First-principles data

SnSiO4 in C2/m, +2% biaxial strain in the (100) plane
functional: PBEsol
energy relative to the unstrained structure: 2.831 meV per atom
mean in-plane normal stress in the tension-positive convention: 1.159 GPa

monoclinic Se3Cl2 in P21/c, uniaxial strain ε = +2.4% along [100]
functional: PBE+D3(BJ)
energy relative to the unstrained structure: 0.805 meV per atom
stress along the uniaxial loading direction (positive for tension): 0.438 GPa

In3GaSe4 in P3m1, +1% biaxial strain in the (11-20) plane, other dimensions held
functional: MACE-MPA-0+D3(BJ) (machine-learned potential)
energy relative to the unstrained structure: 1.235 meV per atom
mean in-plane normal stress in the tension-positive convention: 0.660 GPa

Sr2PdO3 in Immm, +3.6% biaxial strain in the (001) plane, other dimensions held
functional: r2SCAN
energy relative to the unstrained structure: 28.10 meV per atom
mean in-plane normal stress in the tension-positive convention: 7.726 GPa

orthorhombic LiH2OCl in Cmcm, +1.5% biaxial (100) strain at constant perpendicular cell length
functional: PBE
energy relative to the unstrained structure: 0.994 meV per atom
mean in-plane normal stress in the tension-positive convention: 0.893 GPa

rhombohedral ordered AlP0.75As0.25 in R3m, uniaxial strain ε = +1% along [11-20]
functional: PET-OMAD-S+D3(BJ) (machine-learned potential)
energy relative to the unstrained structure: 0.652 meV per atom
stress along the uniaxial loading direction (positive for tension): 1.043 GPa

hexagonal WO3 in P6/mmm, uniaxially strained by +1.6% along [0001], zero transverse strain
functional: PBEsol
energy relative to the unstrained structure: 6.466 meV per atom
stress along the uniaxial loading direction (positive for tension): 8.755 GPa

Ge3Si in R3m, +2.4% biaxial strain in the (11-20) plane, other dimensions held
functional: Tersoff (force field)
energy relative to the unstrained structure: 15.10 meV per atom
mean in-plane normal stress in the tension-positive convention: 4.351 GPa

CoNiSi4 in P4/mmm, +3% biaxial strain in the (001) plane, other dimensions held
functional: CHGNet 0.3.0 (machine-learned potential)
energy relative to the unstrained structure: 22.39 meV per atom
mean in-plane normal stress in the tension-positive convention: 7.294 GPa

rutile TiO2, +3% biaxial (110) strain at constant perpendicular cell length
functional: vdW-DF2
energy relative to the unstrained structure: 31.21 meV per atom
mean in-plane normal stress in the tension-positive convention: 14.07 GPa

PX-phase PbTiO3, biaxially strained by +1.2% in the (001) plane
functional: PBEsol
energy relative to the unstrained structure: 0.966 meV per atom
mean in-plane normal stress in the tension-positive convention: 0.983 GPa

rhombohedral Li7TaO6 in R3, uniaxial strain ε = -1.5% along [0001]
functional: LDA
energy relative to the unstrained structure: 1.106 meV per atom
stress along the uniaxial loading direction (positive for tension): -2.403 GPa

monoclinic Ga5AlN6 in Cm, biaxially strained by +1.5% in the (001) plane
functional: PET-OMAD-S+D3(BJ) (machine-learned potential)
energy relative to the unstrained structure: 5.243 meV per atom
mean in-plane normal stress in the tension-positive convention: 4.995 GPa

2H-SiC in P63mc, +0.5% biaxial strain in the (0001) plane
functional: Tersoff (force field)
energy relative to the unstrained structure: 0.948 meV per atom
mean in-plane normal stress in the tension-positive convention: 2.984 GPa

tetragonal TiFeCoPt in P4mm, uniaxial strain ε = +1% along [110]
functional: PET-OMat-S (machine-learned potential)
energy relative to the unstrained structure: 0.813 meV per atom
stress along the uniaxial loading direction (positive for tension): 2.018 GPa

InGaN2 in P-4m2, +4.5% uniaxial strain along [001]
functional: LDA
energy relative to the unstrained structure: 10.74 meV per atom
stress along the uniaxial loading direction (positive for tension): 6.531 GPa

trigonal HfZr2S6 in P-3m1, biaxially strained by -3.6% in the (10-10) plane
functional: PET-MAD-S 1.6 (machine-learned potential)
energy relative to the unstrained structure: 24.30 meV per atom
mean in-plane normal stress in the tension-positive convention: -5.645 GPa

Ta2NiS5 in Cmcm, -0.5% biaxial strain in the (010) plane
functional: PET-OMAD-S+D3(BJ) (machine-learned potential)
energy relative to the unstrained structure: 0.409 meV per atom
mean in-plane normal stress in the tension-positive convention: -0.773 GPa

TiTa2NbC4 in R3m, +1% biaxial strain in the (0001) plane
functional: PET-MAD-S 1.6 (machine-learned potential)
energy relative to the unstrained structure: 2.834 meV per atom
mean in-plane normal stress in the tension-positive convention: 4.130 GPa

TlSe-type In0.5Ga0.5Se, biaxially strained by +1.5% in the (110) plane
functional: r2SCAN
energy relative to the unstrained structure: 2.228 meV per atom
mean in-plane normal stress in the tension-positive convention: 0.957 GPa

WMo3S8 in Imm2, -2% uniaxial strain along [001]
functional: GFN1-xTB (tight binding)
remark: doubtful: it relaxed to a cell whose proportions differ from the given one's by over 8%
energy relative to the unstrained structure: 3.471 meV per atom
stress along the uniaxial loading direction (positive for tension): -3.212 GPa

orthorhombic MnCu7Sb4 in Amm2, uniaxial strain ε = -2% along [001]
functional: PET-OMat-S (machine-learned potential)
energy relative to the unstrained structure: 2.290 meV per atom
stress along the uniaxial loading direction (positive for tension): -2.170 GPa

Al3GaO6 in R3, -1% biaxial strain in the (0001) plane
functional: PET-OMat-S (machine-learned potential)
energy relative to the unstrained structure: 3.005 meV per atom
mean in-plane normal stress in the tension-positive convention: -5.359 GPa

trigonal In2Ga2SSe3 in P3m1, biaxially strained by +2.4% in the (0001) plane
functional: PBE+D3(BJ)
energy relative to the unstrained structure: 7.741 meV per atom
mean in-plane normal stress in the tension-positive convention: 1.965 GPa

orthorhombic GeSi2O6 in C222, +1.6% biaxial (001) strain at constant perpendicular cell length
functional: r2SCAN
energy relative to the unstrained structure: 6.058 meV per atom
mean in-plane normal stress in the tension-positive convention: 4.109 GPa

monoclinic ZrO2, biaxially strained by -3% in the (001) plane
functional: rigid-ion Morse (force field)
energy relative to the unstrained structure: 33.35 meV per atom
mean in-plane normal stress in the tension-positive convention: -14.61 GPa

Li2RhAl in F-43m, +3.6% uniaxial strain along [110], other dimensions held
functional: r2SCAN
remark: doubtful
energy relative to the unstrained structure: 7.732 meV per atom

orthorhombic BaFe2S3 in Cmcm, +4.5% shear, axes [100] and [001]
functional: CHGNet 0.3.0 (machine-learned potential)
energy relative to the unstrained structure: 1.607 meV per atom
shear stress: 0.554 GPa

2H-SnS2, +3% shear, axes [11-20] and [1-100]
functional: LDA
energy relative to the unstrained structure: 3.122 meV per atom
shear stress: 1.557 GPa

HfSnGe2O8 in Cmm2, -2.4% biaxial strain in the (010) plane
functional: SevenNet-l3i5 (machine-learned potential)
energy relative to the unstrained structure: 23.16 meV per atom
mean in-plane normal stress in the tension-positive convention: -14.57 GPa

tetragonal Ni2PCl in P-4m2, biaxially strained by +3% in the (001) plane
functional: PBE
energy relative to the unstrained structure: 7.489 meV per atom
mean in-plane normal stress in the tension-positive convention: 2.582 GPa

rhombohedral ordered Zr0.75Ti0.25N in R-3m, -3% biaxial (0001) strain at constant perpendicular cell length
functional: PET-OMat-S (machine-learned potential)
energy relative to the unstrained structure: 38.34 meV per atom
mean in-plane normal stress in the tension-positive convention: -19.13 GPa